Simulation summary

r2SCAN meta-GGA predicts that Zn on Ga's site next to a vacancy of As in CuAu-I ordered InGaAs2 (space group P-4m2) (an ordered alloy) has a metastable ε(+/2+) − Ev of 0.02 eV.